When Cu3PSe4 (P-43m, cubic) is calculated with DFT-PBEsol, the E_f is -0.11 eV atom⁻¹.
We ran SevenNet-0 (machine-learned potential) on Zr2TiPd3Zn6 (Imm2, orthorhombic) and found that its E_f is -0.46 eV atom⁻¹.
We ran DFT (LDA) on YClBr2 (C2/m) (+1.5% biaxial strain in the (001) plane) (remark: without LO-TO splitting) and found that its top zone-centre optical mode is 264 cm^-1.
When TiNbRu2 (C2/m, monoclinic) is calculated with DFT-HSE06, the volume per atom is 14.9 Å³ per atom.
We ran r2SCAN+D3(BJ) on Al2PSbO8 (Cmmm) and found that its ε_s is 11.4.
When SrIn5 (P6/mmm, hexagonal) (shear strain of +1.12% between the [11-20] and [0001] directions) is calculated with DFT-HSE06, the calculated band gap E_g is 0.00 eV.
When BaLaCuSe3 (Cmcm, orthorhombic) is calculated with DFT-r2SCAN, the frequency of the lowest Γ-point optical mode (negative values denote imaginary frequencies) is 44.61 cm^-1.
When Au2AgZn (P4/mmm) is calculated with HSE12s, the calculated band gap E_g is 0.00 eV.
When ScTi2B6 (P6/mmm, hexagonal) is calculated with optB88-vdW, the calculated band gap E_g is 0.00 eV.
We ran PET-MAD-S 1.6 (machine-learned potential) on In5P2AsSb2 (R3m) and found that its volume per atom is 29.7 Å³ per atom.
When Ca6SnPbNF (F-43m, cubic) is calculated with mBJ, the m_h* (harmonic average over directions) is 0.113 m_0.
When Al2B2SbAs3 (Cm) is calculated with DFT-r2SCAN, the density of states within about 0.2 eV of the Fermi energy is 0.055 states/eV per atom.
When ScIrZn2 (I4/mmm, tetragonal) is calculated with DFT-PBEsol, the volume per atom is 14.9 Å³ per atom.
When GaAl2BP4 (Amm2, orthorhombic) is calculated with DFT-HSE06, the E_f is -0.42 eV atom⁻¹.
We ran DFT-r2SCAN on RhSn (P63/mmc, hexagonal) (remark: without LO-TO splitting) and found that its top zone-centre optical mode is 206 cm^-1.
When Co2Pt2CuAl (P4mm) is calculated with MACE-MPA-0 (machine-learned potential), the elastic tensor component C44 is 113.2 GPa, the VRH Poisson's ratio is 0.323, the longitudinal wave speed c_L in a polycrystal is 4.835 km s⁻¹, the isotropic aggregate V_S is 2.473 km s⁻¹ and the Debye temperature from elastic constants is 350.0 K.
When ordered Zn0.4Cd0.6S0.2Se0.8 (Imm2, orthorhombic) ((001) biaxial strain, ε = +1.5%) is calculated with DFT-r2SCAN, the frequency of the lowest Γ-point optical mode (negative values denote imaginary frequencies) is 39.67 cm^-1.
When Sn4SSe2Te (Cmmm) is calculated with DFT-r2SCAN, the frequency of the lowest Γ-point optical mode (negative values denote imaginary frequencies) is -61.66 cm^-1.
We ran DFT-HSE06 on ordered In0.25Ga0.25Al0.5P0.75Sb0.25 (Cm, monoclinic) and found that its maximum zone-centre vibrational frequency of the computational cell is 434.5 cm^-1 and its mixing energy relative to In2Al2P3Sb and Ga2Al2P3Sb in the Cm structure is -5.771 meV atom⁻¹.
When Ag2BC2 (I4/mmm) is calculated with DFT-HSE06, the volume per atom is 12.9 Å³ per atom.
When HfZnCuAl (F-43m, cubic) is calculated with DFT-PBEsol, the volume per atom is 15.1 Å³ per atom.
We ran DFT-r2SCAN on Ge3Se4O2 (P1) and found that its m_h* (harmonic average over directions) is 1.172 m_0, its maximum zone-centre vibrational frequency of the computational cell is 793.8 cm^-1 and its mixing energy relative to GeO2 and GeSe2 in the P3121 structure is 82.17 meV atom⁻¹.
When Ge2S3 (R-3, rhombohedral) (uniaxially strained by +2% along [0001], zero transverse strain) is calculated with rVV10, the strain energy is 0.784 meV atom⁻¹ and the uniaxial normal stress (compression negative) is 0.557 GPa.
When anatase TiO2 (ε_[110] = +0.5%, uniaxial) is calculated with DFT-r2SCAN, the unit-cell edge length a is 3.792 Å, the length of lattice vector c is 9.571 Å, the mass per unit volume is 3.855 g/cc, the mean nearest-neighbour distance is 1.939 Å, the shortest O–neighbor distance in the first coordination shell is 1.939 Å and the distance from oxygen to the furthest atom in its first coordination sphere is 1.987 Å. When unstrained TiO2 (anatase, I41/amd) is measured, a = 3.786 Å (298 K) and the density is 3.893 g/cm³ (298 K, X-ray diffraction).